Simulation summary

Within r²SCAN+rVV10, the reaction O-AlEt2* + O3 → O-AlEt(OOOEt)* (oxidant's insertion; following O-H* + AlEt3 → O-AlEt2* + C2H6; the grafted Al is bonded to one O and one OH of the surface) on α-cristobalite SiO₂(101) surface with a single-silanol density of 4.9 nm⁻² (1.63 nm² slab cell) (remark: an electron probably moves on adsorption; its electronic state is in doubt; the surface has already gained unpaired spins) is found to have a zero-point correction to the activation barrier (from the adsorbed state) of 0.00 eV.
Within r²SCAN on r²SCAN+rVV10 geometries, a surface Hf atom (bonded to 6 O, and to F of the adsorbate; 1.1 Å below the adsorbate-free surface's top heavy atom) beside reacted BF3 (split into BF2 (on Hf and O) and F (on Hf)) on bare (001) surface of monoclinic HfO₂ (θ = 0.95 nm⁻²) (remark: the surface is metastable, as it has a lower form; other products may be lower) is found to have a Bader charge of Hf (ground state) of 2.66 e and a Bader charge of Hf (with the core hole, counting its charge) of 2.80 e.